- PbPdY2 (space group #11): r²SCAN density 7.902 g/cm³, mean distance to the nearest neighbour 2.961 Å, lattice constant a 6.142 Å, lattice constant b 4.433 Å, lattice constant c 8.109 Å, β of the conventional cell 110.7 °
- Cu6NbY2 (space group #191): r²SCAN density 7.541 g/cm³, mean distance to the nearest neighbour 2.584 Å, lattice constant a 7.441 Å, lattice constant c 2.994 Å, mean distance from the Nb site to its 12 nearest neighbours 2.852 Å